Calculations on a Zn atom (neighbours O at 1.89, 1.93 and 2.14 Å; H at 1.67 Å; nearest metal Zn at 2.80 Å; 1.67 Å from the defect) at an O vacancy holding one H (charge -1; as H on metal; the missing O was bonded to 1 In and 2 Zn; nearest metals Zn at 1.2 Å, In at 1.9 Å, Zn at 2.1 Å, Ga at 3.1 Å and Zn at 3.7 Å) in low-density a-InGaZnO₄ (ρ = 5.53 g/cm³) with LAK ΔSCF on r²SCAN geometries (remark: not checked against measurements; a learned potential made the glass; metals trap two of the electrons, and in HSE06 such forms are almost never as stable as charge +1; includes a lasting rearrangement of the glass; without the cell's charged background, about 0.2 eV higher per unit of positive charge) yield a core-level Zn 2p binding-energy shift (relative to its element's mean in the defect-free film) of 0.12 eV.